DFT results

neutral Si–N hydrolysis of Si(OH)3-NHSiH3 (Si3N4 cluster model) in water, pure water, 6 explicit water molecules added, via the associative pathway by ωB97M-V/SMD//B3LYP-D4 (remark: this method missed its lab check; ωB97M-V's Si-N barriers are far below those from measured etch rates) -> gas-phase electronic part of the Gibbs energy barrier at 25 °C -12.2 kJ/mol, continuum solvation part of the Gibbs energy barrier at 25 °C 18.9 kJ/mol, zero-point part of the Gibbs energy barrier at 25 °C 11.5 kJ/mol, thermal enthalpy part of the Gibbs energy barrier at 25 °C -4.3 kJ/mol, entropic (-TΔS) part of the Gibbs energy barrier at 25 °C 57.2 kJ/mol